Simulation summary

We ran optB88-vdW//rev-vdW-DF2 on the reaction Ru(CH2CHCHCH2)* + O* → Ru* + CH2CHCHCH2O* on Ru(10-11) (remark: the same calculation in rev-vdW-DF2 missed its lab check; only an estimate, as no saddle converged) and found that its E_act vs. separately adsorbed reactants is 1.88 eV.

We ran RPBE//rev-vdW-DF2 on the reaction Al(CH3)2* + MoO2Cl2* → Al(CH3)2Cl* + MoO2Cl* on Mo(111) (remark: a lower minimum lies just before the saddle) and found that its E_act vs. separately adsorbed reactants is 0.09 eV.